Calculated properties

formula	symmetry	system	theory	longest Si bond length in the first coordination shell [Å]	strain averaged over the two transverse directions [%]
Si5S6	C2/m	-1.6% uniaxial strain along [100]	r2SCAN meta-GGA	2.751	-0.001